Computed values

With PBEsol ΔSCF on r2SCAN+rVV10 geometries, we obtain for a surface Al atom (bonded to F and 4 O, and to N of the adsorbate; 1.7 Å below the adsorbate-free surface's top heavy atom) beside intact adsorbed N2H4 on a-Al$_{2}$O$_{3}$ (7.2 F/nm²) (surface coverage 0.90 nm⁻²) (remark: its lab check passed, but had no case like this; one small patch, and a learned potential made the glass; the surface is metastable, as it has a lower form) an Al 2p3/2 CLS relative to the substrate component of 0.45 eV.
Calculations on a surface Al atom (bonded to 6 Ni and 2 Al, and to F and N of the adsorbate; 0.3 Å above the adsorbate-free surface's top heavy atom) beside reacted NF3 (split into N (on Al and Ni) and 3 × F (on Al)) on NiAl(110) (clean surface) (surface coverage 1.08 nm⁻²) with PBEsol ΔSCF on r2SCAN+rVV10 geometries (remark: its lab check passed, but had no case like this; other products may be lower) yield an Al 2p3/2 CLS relative to the substrate component of 0.63 eV.
Calculations on a surface Al atom (bonded to 6 Ru and Al, and to O of the adsorbate; 0.2 Å above the adsorbate-free surface's top heavy atom) beside reacted RuO4 (split into O2Ru (on Al and Ru) and 2 × O (on Al and Ru)) on RuAl(110) (clean surface) (surface coverage 1.00 nm⁻²) with r2SCAN ΔSCF on r2SCAN+rVV10 geometries (remark: its lab check passed, but had no case like this; other products may be lower) yield an Al 2p3/2 CLS relative to the substrate component of 0.50 eV, an initial-state component of the Al 2p3/2 binding energy shift with respect to the substrate line of 0.56 eV and an Al 2p3/2 XPS shift due to final-state effects, measured from the substrate's own peak of -0.06 eV.